Simulation summary

monoclinic Mo4Se5Te3 (Pm) by r2SCAN+D3(BJ)-ATM -> volume 22.8 Å³ per atom
rhombohedral Pb3HgSe4 (R-3m) by PET-OMat-S (machine-learned potential) (remark: without LO-TO splitting) -> top optical phonon 146 cm⁻¹
La2Y3LuO9 (Cm), -1% biaxial strain in the (100) plane by GGA-PBE (remark: doubtful) -> hole mass (harmonic mean over directions) 5.497 m_e
orthorhombic NaTiNi2F10 (Fdd2) by PBE+U -> volume 13.7 Å³ per atom